* amorphous HfO2 surface with an OH density of 6.7 nm⁻², reaction Hf(NMe2)4 → HfC8H24N4(H)* (in which the surface's O-H bond parts, with what it took from the surface in brackets; Hf(NMe2)4 = tetrakis(dimethylamido)hafnium) at a full inhibitor layer of 1,2-ethanedithiol (bound by ethanedithiol + OH* → C2H5S2* + H2O; 3.3 per nm²), less one molecule per cell,, supercell area of 1.19 nm²: ωB97M-V//r²SCAN+rVV10 (remark: not checked against measurements; one patch of a glass that a learned potential made) final-state energy with products adsorbed, relative to reactants at infinite separation -1.97 eV
* TiN(111), with a full layer of O in the places of the next N, and H on one O in three, reaction O-H* + Ru(EtCp)2 → O-Ru(EtCp)* + EtCpH (Ru(EtCp)2 = bis(ethylcyclopentadienyl)ruthenium) at a full inhibitor layer of 3-hexyne (bound by hexyne + H* → C6H11*; 3.1 per nm²), less one molecule per cell,, 1.62 nm² cell: rev-vdW-DF2//r²SCAN+rVV10 (remark: not checked against measurements) final-state energy with products adsorbed, relative to reactants at infinite separation 1.71 eV, reaction energy including product desorption, relative to the separated reactants 1.63 eV
* (101) face of α-cristobalite (SiO2) bearing 4.9 OCH3 groups per square nanometer, reaction OMe* + RuO4 → RuO4(OMe)* (bound by one of its O in the place of that OMe), supercell area of 1.63 nm²: ωB97M-V//r²SCAN+rVV10 (remark: not checked against measurements; its electronic state is in doubt) final-state energy with products adsorbed, relative to reactants at infinite separation 0.89 eV